DFT results

Crystal, Symmetry, Case, Method, Remark, Result
the reaction NbI* + H* → Nb* + HI* on Si-terminated NbSi2(10-12), -, -, rev-vdW-DF2, -, Nb-I distance in the transition state (breaking bond) 4.65 Å; I-H distance in the transition state (forming bond) 1.67 Å; magnitude of the transition state's imaginary frequency (rigid slab) 13 cm-1; net Bader charge on the adsorbate in the transition state 0.57 e; zero-point correction to the forward barrier -0.05 eV
the gas-phase ion-pair formation e⁻ + Zn(OH)(hfac) → Zn(OH)⁺ + hfac⁻ + e⁻, -, hfac: hexafluoroacetylacetonato, ωB97M-V//ωB97X-D3(BJ), not checked against measurements, thermochemical threshold energy at 0 K 8.90 eV
HfCl4 on Ge(111) terminated by one Cl atom per surface Ge atom, -, "molecular adsorption, coverage 0.80 nm⁻²", rev-vdW-DF2//r²SCAN+rVV10, not checked against measurements, adsorption energy (negative if bound) -0.29 eV
the gas-phase reaction OsCp2 + HF → OsCpF + CpH, -, -, PBE0-D3(BJ), not checked against measurements, reaction enthalpy at 298 K 255.2 kJ/mol; reaction entropy at 298 K and 1 bar 62 J/(mol K)
amorphous In-Ga-O with In:Ga = 1:5, -, "Ga atom (neighbours O at 1.91, 1.92, 1.95, 2.02 and 2.06 Å; nearest metal Ga at 2.96 Å; 5.12 Å from the defect) at an O vacancy (charge +1; the missing O was bonded to 4 Ga; nearest metals Ga at 1.9 Å, Ga at 2.2 Å, Ga at 2.3 Å, Ga at 2.4 Å and Ga at 3.5 Å)", HSE06 on r²SCAN geometries, not checked against measurements; a learned potential made the glass; it may ionize in a larger cell; this method's Ga and In couplings were 30 to 70% too small in two measured radicals; the isotropic part lacks core polarization; this form is never the stable one in HSE06, isotropic ⁶⁹Ga hyperfine coupling 121 MHz; principal ⁶⁹Ga hyperfine value (smallest in size) 118 MHz; principal ⁶⁹Ga hyperfine value (middle in size) 119 MHz; principal ⁶⁹Ga hyperfine value (largest in size) 126 MHz
"hydroxyl-terminated monoclinic HfO2(001) with 7.6 bridging OH/nm², loaded with 0.9 HF/nm²", -, 1.05 nm² surface cell, r²SCAN+rVV10, -, mean Bader charge before the modification (surface Hf bonded to 1 F of the added atoms) 2.69 e; mean Bader charge after the modification (surface Hf bonded to 1 F of the added atoms) 2.76 e; mean length of the intact back bonds to O before the modification (surface Hf bonded to 1 F of the added atoms) 2.093 Å; mean length of the intact back bonds to O after the modification (surface Hf bonded to 1 F of the added atoms) 2.174 Å
a-Ga2O3, -, "O atom (neighbours Ga at 1.85 Å (which has 4 O), Ga at 1.88 Å (5 O), Ga at 1.93 Å (3 O); 3.13 Å from the defect) at an O vacancy holding one H (charge 0; as H on metal; the missing O was bonded to 3 Ga; nearest metals Ga at 1.8 Å, Ga at 2.2 Å, Ga at 2.2 Å, Ga at 3.0 Å and Ga at 3.2 Å)", LAK on r²SCAN geometries, a learned potential made the glass; this form is never the stable one in HSE06, net s spin on the atom (in its PAW sphere) 0.010 electrons; net p spin on the atom (in its PAW sphere) 0.068 electrons
isolated system of one neutral gallium atom and one neutral osmium atom, -, lowest-energy electronic state found, scalar-relativistic r²SCAN, -, highest occupied orbital energy (0.8 Å apart) -4.98 eV; highest occupied orbital energy (0.9 Å apart) -4.94 eV; highest occupied orbital energy (1 Å apart) -4.89 eV; highest occupied orbital energy (1.1 Å apart) -4.85 eV; highest occupied orbital energy (1.2 Å apart) -4.82 eV; highest occupied orbital energy (1.3 Å apart) -4.56 eV
otherwise H-covered AlN(0001), -, "reaction Ga(CH3)3(g) + NH2* → NH(Ga(CH3)2)* + CH4(g) (exchange with a surface group; the two bonds swap partners) at a surface Al atom, H on three top atoms in four, a neighbouring Al bears H, 1.00 nm² cell", transition-state theory on HSE06-D3(BJ)//r²SCAN+rVV10, not checked against measurements; a lower path may exist; the surface rearranged as it relaxed, "log10 of the rate of crossing the barrier in s⁻¹ (from the gas at 1 Torr, per free site, 1100 °C) -2.7; log10 of the rate of crossing the barrier in s⁻¹ (from the gas at 1 Torr, per free site, 1350 °C) -2.1; log10 of the rate of crossing the barrier in s⁻¹ (from the gas at 1 Torr, per free site, 1600 °C) -1.7; log10 of the rate constant of crossing the barrier in s⁻¹ (from the adsorbed state, 1100 °C) 7.0; log10 of the rate constant of crossing the barrier in s⁻¹ (from the adsorbed state, 1350 °C) 7.8; log10 of the rate constant of crossing the barrier in s⁻¹ (from the adsorbed state, 1600 °C) 8.4"
gas-phase dissociative ionization e⁻ + TiCpF2 → TiF2 + Cp⁺ + 2 e⁻, -, -, B2GP-PLYP-D3(BJ)//ωB97X-D3(BJ), not checked against measurements, thermochemical threshold energy at 0 K 12.39 eV
reactant complex of the gas-phase reaction Hf(MeCp)2(CH3)2 + HOSiH2OSiH2OH → Hf(OSiH2OSiH2OH)(MeCp)2(CH3) + CH4, -, singlet; second reactant: a molecular model of a pair of neighbouring silanols; surface modeled: silica, ωB97X-D3(BJ), -, Hf-C distance (bond that the reaction breaks) 2.27 Å; Hf-C Mayer bond order (bond that the reaction breaks) 1.03; H-O distance (bond that the reaction breaks) 0.96 Å; H-O Mayer bond order (bond that the reaction breaks) 0.91; Hf-O distance (bond that the reaction forms) 4.56 Å; Hf-O Mayer bond order (bond that the reaction forms) 0.00
gas-phase ligand-exchange reaction NbCl5 + SiH3N(CH3)2 → Nb(N(CH3)2)Cl4 + SiH3Cl, -, -, PBE0-D3(BJ)//ωB97X-D3(BJ), not checked against measurements, "activation enthalpy at 298 K (from separated reactants, singlet path) 14.0 kJ/mol"
reaction Al(EtCp)(CH3)* → Al(CH3)* + (EtCp)* on Al/Ni-terminated NiAl(110), -, -, optB88-vdW//rev-vdW-DF2, the same calculation in rev-vdW-DF2 missed its lab check, activation barrier from the adsorbed reactant 0.44 eV
"hydroxylated α-Al2O3(0001), with 15.3 bridging OH per nm²", -, "reaction O-H* + HfI4 → O-HfI3* + HI (first ligand exchange), 1.37 nm² cell", ωB97M-V//r²SCAN+rVV10, not checked against measurements; a more strongly bound state lies off this path, adsorption energy before reaction (negative if bound) -2.57 eV
the reaction RuO3(OH)* + H* → RuO3* + H2O* on Ru/Si-terminated CsCl-type RuSi(110), -, -, optB88-vdW//rev-vdW-DF2, "the same calculation in rev-vdW-DF2 missed its lab check; the saddle is only one stage's, and another may be higher; DFT didn't follow the whole path; a reactant or product has no intact minimum", activation barrier from the separately adsorbed reactants 2.28 eV
2H-WSe2, P63/mmc, Au on W's site, r²SCAN+rVV10 with HSE06 band edges, -, highest stable charge 1 e